When SiMe2(NMe2)2 adsorbed on α-cristobalite SiO2(101) with 2.4 OSiMe3 and 2.4 OH per nm² (coverage 0.61 per nm², intact) is calculated with r2SCAN+rVV10 (remark: not checked against measurements; one of several forms of this termination), the binding energy to the surface (negative if bound) is -0.65 eV. We ran optB88-vdW//rev-vdW-DF2 on CpH adsorbed on Si-terminated hexagonal MoSi2(10-11) (remark: the same calculation in rev-vdW-DF2 missed its lab check) and found that its ΔE_ads (negative for stable adsorption) is -1.31 eV and its formation energy (reference species: CH4(g), H2(g)) is 4.66 eV. When SF4 adsorbed on the hydroxylated monoclinic HfO2 (-111) surface (2.3 terminal OH/nm² and 2.3 bridging OH/nm²) (coverage 0.76 per nm², intact) is calculated with RPBE-D3//r2SCAN+rVV10 (remark: not checked against measurements; partly dissociated, with a bond stretched by over 18%; at best metastable, as a reacted form is lower in r2SCAN+rVV10), the binding energy to the surface (negative if bound) is -0.88 eV. We ran r2SCAN+rVV10//rev-vdW-DF2 on CH3CCH on the (111) surface of molybdenum (remark: the same calculation in rev-vdW-DF2 missed its lab check) and found that its ΔE_ads (negative for stable adsorption) is -3.50 eV and its formation energy (reference species: CH4(g), H2(g)) is 1.81 eV. We ran ωB97M-V//r2SCAN+rVV10 on SiH(NMe2)3 adsorbed on bare anatase TiO2(101) (coverage 0.86 per nm², intact) (remark: not checked against measurements; at best metastable, as a reacted form is lower in r2SCAN+rVV10) and found that its binding energy to the surface (negative if bound) is -1.61 eV. We ran r2SCAN+rVV10//rev-vdW-DF2 on CH3OH adsorbed on Rh(111) already carrying 6.0 Cl adatoms per square nanometre (1.01 nm² cell) (remark: the same calculation in rev-vdW-DF2 missed its lab check on clean surfaces; the slab's lower magnetic state isn't used) and found that its ΔE_ads (negative for stable adsorption) is -0.95 eV and its coverage-induced change in adsorption energy from the clean surface (positive if weaker) is -0.13 eV. When EtI adsorbed on Si(100)-(2×1), with one H on each dimer atom (coverage 0.85 per nm², intact) is calculated with HSE06-D3//r2SCAN+rVV10 (remark: not checked against measurements), the binding energy to the surface (negative if bound) is -0.44 eV. When MeOH adsorbed on hydroxylated monoclinic ZrO2(-111), with 4.5 bridging OH per nm² (coverage 0.75 per nm², intact) is calculated with ωB97M-V//r2SCAN+rVV10 (remark: not checked against measurements; a bond of the surface opens), the binding energy to the surface (negative if bound) is -1.31 eV. When HfCl4 adsorbed on the β-Si3N4(0001) surface bearing 6.0 Cl and 6.0 NH groups per nm² (coverage 0.67 per nm², intact) is calculated with RPA+rSE@PBEsol//r2SCAN+rVV10 (remark: not checked against measurements), the binding energy to the surface (negative if bound) is -0.34 eV. When HfCp(NMe2)3 adsorbed on bare AlN(10-10) (coverage 0.59 per nm², intact) is calculated with ωB97M-V//r2SCAN+rVV10 (remark: not checked against measurements; partly dissociated, with a bond stretched by over 18%; at best metastable, as a reacted form is lower in r2SCAN+rVV10), the binding energy to the surface (negative if bound) is -4.39 eV. We ran rev-vdW-DF2 on Ru(tmm)(CO)3 adsorbed on Ru(0001) precovered with 7.5 H per nm² (1.59 nm² cell, tmm: trimethylenemethane) (remark: this method missed its lab check on clean surfaces; an adsorbed state may be short-lived) and found that its ΔE_ads (negative for stable adsorption) is -3.10 eV and its coverage-induced change in adsorption energy from the clean surface (positive if weaker) is 0.30 eV. We ran RPBE//rev-vdW-DF2 on TiCl3 adsorbed on Si-terminated TiSi2(111) (Strukturbericht C54) (remark: the same calculation in rev-vdW-DF2 missed its lab check) and found that its ΔE_ads (negative for stable adsorption) is -0.89 eV and its formation energy relative to Ti(s), HCl(g) and H2(g) is -3.72 eV. When BMe3 adsorbed on amorphous Al2O3 with 7.2 OH per nm² (coverage 0.90 per nm², intact) is calculated with rev-vdW-DF2//r2SCAN+rVV10 (remark: not checked against measurements; one small patch, and a learned potential made the glass; the surface is metastable, as it has a lower form), the binding energy to the surface (negative if bound) is -0.89 eV. When EtSH adsorbed on Co(0001), with a full layer of H in fcc hollows (coverage 1.19 per nm², intact) is calculated with r2SCAN+rVV10 (remark: not checked against measurements), the binding energy to the surface (negative if bound) is -0.38 eV. When CH3OH* on Si-terminated PtSi(011) (setting with b < a < c) is calculated with RPBE//rev-vdW-DF2 (remark: the same calculation in rev-vdW-DF2 missed its lab check), the ΔE_ads (negative for stable adsorption) is -0.25 eV and the formation energy w.r.t. CH4(g) + H2O(g) + H2(g) is 1.04 eV. We ran rev-vdW-DF2 on HfCp2Me2 adsorbed on TiN(111), with a full layer of O in the places of the next N, and H on one O in three (coverage 1.08 per nm², intact) (remark: not checked against measurements; an idealized termination) and found that its binding energy to the surface (negative if bound) is -0.86 eV.